{"formula": "orthorhombic ZnTa2O6", "xc": "NEVPT2", "Ni(II) ³T2 crystal-field band energy [eV]": 0.90, "Ni²⁺ ³A_2 → ³T_1(F) transition energy [eV]": 1.58, "Ni²⁺ ³T_1(P) band position [eV]": 3.22}
{"formula": "Li2PdZn", "sg": "F-43m", "xc": "r2SCAN", "G [GPa]": 21, "Young's modulus of elasticity [GPa]": 57}
{"formula": "LaNi2As2", "sg": "Imm2", "case": "(301) surface, no spin", "xc": "r2SCAN", "surface formation energy [J/m2]": 1.0}
{"formula": "Ag2ZnF4", "sg": "Pbca", "xc": "r2SCAN", "ρ [g/cm3]": 6.29, "energy relative to competing phases [meV/atom]": 21, "E_coh [eV/atom]": 3.29}
{"formula": "K5GdO4", "sg": "Pmmn", "xc": "r2SCAN+rVV10", "G [GPa]": 11, "Young's modulus of elasticity [GPa]": 31}
{"formula": "willemite-type Zn2GeO4", "case": "(21-31)-oriented surface, against: CdTe", "xc": "r2SCAN+rVV10", "remark": "about 0.3 eV more on a face of like energy", "IE (semilocal DFT) [eV]": 7.39, "electron affinity at the semilocal level [eV]": 4.73}
{"formula": "Hf4ZnC3Te", "sg": "P21/m", "xc": "r2SCAN", "Wulff-shape surface energy Σγ_hkl A_hkl/ΣA_hkl [J/m2]": 0.95, "proportion of the equilibrium particle surface occupied by the dominant facet type [%]": 62, "flatness of the Wulff construction": 3.18, "equilibrium crystal shape (ECS) elongation": 1.04, "E_form (5 nm NP) [eV/atom]": -0.728}
{"formula": "CdIn2Zr2S8", "sg": "Imm2", "case": "(121)-oriented surface", "xc": "r2SCAN+rVV10", "surface formation energy [J/m2]": 0.6}